First-principles data

| Crystal | Symmetry | lab value | Functional | Result |
|---|---|---|---|---|
| Be5 Cu2 O8 Si1 | P2/m | - | r2SCAN+U | shear modulus 115 GPa; Young's modulus 292 GPa |
| NaAgGaAlO4 | Pc | - | r2SCAN+rVV10 | shear modulus 33 GPa; Young's modulus 90 GPa |
| ThCr2Si2-type LaNi₂As₂ | - | - | r2SCAN | shear modulus 41 GPa |
| HfTi3Ir4Sn4 | P-43m | - | r2SCAN | shear modulus 43 GPa; Young's modulus 119 GPa |
| Ga1 Mn1 Rh2 | Fm-3m | - | r2SCAN | shear modulus 95 GPa; Young's modulus 246 GPa |
| HgCdAs2P2 | C2221 | - | r2SCAN+rVV10 | shear modulus 23 GPa; Young's modulus 59 GPa |
| titanium dioxide | C2/m | TiO2 (phase not stated): Young's modulus = 283 GPa (298 K, isotropic average from single-crystal elastic constants); TiO2 (rutile, P42/mnm): shear modulus = 108.1 GPa | r2SCAN | shear modulus 41 GPa; Young's modulus 109 GPa |
| Os2 Pa1 | Fd-3m | - | r2SCAN | shear modulus 12 GPa; Young's modulus 34 GPa |
| Li2 Mg1 N16 Ti12 Zn1 | P4/mmm | - | r2SCAN | shear modulus 203 GPa; Young's modulus 487 GPa |
| arsenic trisulfide | R-3m | As2S3 (amorphous): shear modulus = 6 GPa; As2S3 (amorphous, glass): Young's modulus = 15.8 GPa | r2SCAN+rVV10 | shear modulus 27 GPa; Young's modulus 67 GPa |
| K5V10O27F | Pm | - | r2SCAN | shear modulus 19 GPa; Young's modulus 49 GPa |
| F1 K5 Ni2 O4 | I4/mmm | - | r2SCAN+U | shear modulus 17 GPa; Young's modulus 43 GPa |
| As1 Na1 Se2 | Cc | - | r2SCAN+rVV10 | shear modulus 10 GPa; Young's modulus 26 GPa |
| S4 Sc3 | Pm-3m | - | r2SCAN | shear modulus 64 GPa; Young's modulus 157 GPa |
| Au1 Na1 S1 | C2/m | - | r2SCAN | shear modulus 7 GPa; Young's modulus 19 GPa |
| Er2 Hf1 S5 | C2/m | - | r2SCAN | shear modulus 27 GPa; Young's modulus 68 GPa |